Calculated properties

initially bare amorphous InGaZnO$_4$, then with 6.0 HCl per nm² added, recoil ejection of GaCl from the surface, kick along the outward normal to the group GaCl as a whole with ligands that it shared with its neighbours, which has 4 Ga-O and 1 Cl-Zn bonds to the surface and whose Ga lies 3.52 Å below the highest atom, 1.16 nm² cell at 0 K, one trajectory after a recoil of 14.28 eV, the departing fragment being the kicked atoms with any ligands that hung on them, less any that have broken away by r2SCAN molecular dynamics (remark: may be off, as the trajectory didn't conserve energy well; a learned potential made the glass) -> F$_{restore}$ on the departing fragment, t = 106.3 fs 1.04 eV/Å, F$_{restore}$ on the departing fragment, t = 133.3 fs 2.36 eV/Å, F$_{restore}$ on the departing fragment, t = 167.8 fs -1.80 eV/Å, F$_{restore}$ on the departing fragment, t = 202.3 fs 1.32 eV/Å, F$_{restore}$ on the departing fragment, t = 248.8 fs 1.32 eV/Å
initially bare Cu(111), then modified (added H: 6.1 per nm²), recoil ejection of Cu from the surface, kick along the outward normal to the Cu atom, which has 9 Cu-Cu and 2 Cu-H bonds to the surface and lies 0.94 Å below the highest atom, 0.66 nm² cell at 0 K, one trajectory after a recoil of 5.279 eV, the departing fragment being the kicked atoms with any ligands that hung on them, less any that have broken away by r2SCAN molecular dynamics -> F$_{restore}$ on the departing fragment, t = 13.99 fs 0.60 eV/Å, F$_{restore}$ on the departing fragment, t = 27.19 fs 1.17 eV/Å, F$_{restore}$ on the departing fragment, t = 40.39 fs 1.75 eV/Å, F$_{restore}$ on the departing fragment, t = 55.79 fs 1.89 eV/Å, F$_{restore}$ on the departing fragment, t = 73.39 fs 2.15 eV/Å, F$_{restore}$ on the departing fragment, t = 99.79 fs 1.93 eV/Å
hydroxylated monoclinic HfO2(001), with 7.6 bridging OH per nm², then modified (OH replaced by F: 0.9 per nm²), recoil ejection of Hf from the surface, kick along the outward normal to the Hf atom, which has 5 Hf-O and 1 Hf-F bonds to the surface and lies 1.75 Å below the highest atom, 1.06 nm² cell at 0 K, one trajectory after a recoil of 17.22 eV, the departing fragment being the kicked atoms with any ligands that hung on them, less any that have broken away by r2SCAN molecular dynamics (remark: may be off, as the trajectory didn't conserve energy well) -> F$_{restore}$ on the departing fragment, t = 13.3 fs 7.14 eV/Å, F$_{restore}$ on the departing fragment, t = 25.3 fs 5.80 eV/Å, F$_{restore}$ on the departing fragment, t = 40.3 fs 4.88 eV/Å, F$_{restore}$ on the departing fragment, t = 58.3 fs 3.20 eV/Å, F$_{restore}$ on the departing fragment, t = 77.8 fs 5.61 eV/Å, F$_{restore}$ on the departing fragment, t = 103.3 fs -0.51 eV/Å